Q: What does DFT-r2SCAN give for tetragonal BaAg₄As₃ in #123?
A: The reflectance at 450 nm is 38 %, the reflectance at 550 nm is 33 %, the reflectance at 633 nm is 32 % and the reflectance at 650 nm is 31 %.

Task: estimate the DFT-r2SCAN result for trigonal Ni₂AuSe₃ in #164.
Answer: reflectance at 450 nm 56 %, reflectance at 550 nm 58 %, reflectance at 633 nm 60 % and reflectance at 650 nm 60 %

Task: estimate the DFT-r2SCAN result for monoclinic Ti₂Ga₃Al₄ in #12.
Answer: reflectance at 450 nm 58 %, reflectance at 550 nm 59 %, reflectance at 633 nm 60 % and reflectance at 650 nm 59 %

Q: What does DFT-r2SCAN give for tetragonal CaPt₄Zn₈ in #139?
A: The reflectance at 450 nm is 50 %, the reflectance at 550 nm is 66 %, the reflectance at 633 nm is 73 % and the reflectance at 650 nm is 74 %.

Task: estimate the DFT-r2SCAN result for tetragonal Pt₄Ag in #139.
Answer: reflectance at 450 nm 64 %, reflectance at 550 nm 73 %, reflectance at 633 nm 73 % and reflectance at 650 nm 74 %

Q: What does DFT-r2SCAN give for tetragonal Ti₄ZnGa₁₁ in #99?
A: The reflectance at 450 nm is 55 %, the reflectance at 550 nm is 57 %, the reflectance at 633 nm is 56 % and the reflectance at 650 nm is 55 %.

Q: What does DFT-r2SCAN give for tetragonal LaIr₃Ga₄ in #123?
A: The reflectance at 450 nm is 52 %, the reflectance at 550 nm is 55 %, the reflectance at 633 nm is 54 % and the reflectance at 650 nm is 53 %.

Q: What does DFT-r2SCAN give for hexagonal Sc₆CoAs₂ in #189?
A: The reflectance at 450 nm is 37 %, the reflectance at 550 nm is 44 %, the reflectance at 633 nm is 47 % and the reflectance at 650 nm is 48 %.

Q: What does DFT-r2SCAN give for rhombohedral Na₂Pt₃In in #166?
A: The reflectance at 450 nm is 54 %, the reflectance at 550 nm is 59 %, the reflectance at 633 nm is 58 % and the reflectance at 650 nm is 59 %.

Q: What does DFT-r2SCAN give for tetragonal ScZr₄Ru₅ in #123?
A: The reflectance at 450 nm is 47 %, the reflectance at 550 nm is 47 %, the reflectance at 633 nm is 54 % and the reflectance at 650 nm is 55 %.

Q: What does DFT-r2SCAN give for Sc2ZrNi4Ge4 in Immm?
A: The reflectance at 450 nm is 46 %, the reflectance at 550 nm is 51 %, the reflectance at 633 nm is 49 % and the reflectance at 650 nm is 49 %.

Q: What does DFT-r2SCAN give for tetragonal WRu₄Al₃ in #139?
A: The reflectance at 450 nm is 53 %, the reflectance at 550 nm is 49 %, the reflectance at 633 nm is 51 % and the reflectance at 650 nm is 51 %.